{"compound": "bare Mo(110)", "system": "surface Mo atom (bonded to 10 Mo, and to N of the adsorbate; 0.1 Å above the adsorbate-free surface's top heavy atom; one of 5 alike) beside the adsorbed product of the step Ti(NMe2)3* → Ti(NMe2)2* + NMe2* (earlier: Ti(NMe2)4 dissociates at its bond to NMe2), coverage 0.89 per nm²", "method": "RPBE ΔSCF on r²SCAN+rVV10 geometries", "remark": "its lab check passed, but had no case like this; the product may have lower forms", "BE(Mo 3d5/2) relative to the Fermi edge with single-line experimental calibration [eV]": 227.76, "Mo 3d5/2 binding energy shift relative to the substrate peak [eV]": -0.13}